First-principles data

Task: estimate the PBEsol result for ScTi4Cu8Zn3 in Pm-3m.
Answer: E_form -0.1 eV/atom

Q: What does r2SCAN+rVV10 give for Ga2RuOS2 in P21/c?
A: The E_form is -0.8 eV/atom.